DFT results

reaction MoCp(CO)2(NO)* + H* → Mo(CO)2(NO)* + CpH* on Mo(110) precovered with 11.4 H per nm², surface cell area 1.75 nm²
functional: RPBE//rev-vdW-DF2
remark: only an estimate, as no saddle converged; the clean surface's cell may differ in width; the clean surface's value is doubtful
transition-state energy relative to that on the clean surface, both referenced to the gas phase: 1.66 eV

dissociation of adsorbed Ru(CH2CHCHCH2) into adsorbed Ru(CH2CHCHCH) and H on O-precovered Ru(0001) (11.8 O atoms per nm²), surface cell area 1.02 nm²
functional: r2SCAN+rVV10//rev-vdW-DF2
remark: the same calculation in rev-vdW-DF2 missed its lab check on clean surfaces' barriers; the barrier may be too high, as the path starts above the reactants' lowest state; it binds differently on the clean surface
transition-state energy relative to that on the clean surface, both referenced to the gas phase: 1.81 eV